DFT results

Q: What does r²SCAN give for Ba4MnFeTa2O12 in P4_2/mmc?
A: The largest atomic moment is 3.85 μB, the magnetisation is 0.00 T and the lead of parallel spins over the best other order is -51.6 meV per magnetic atom.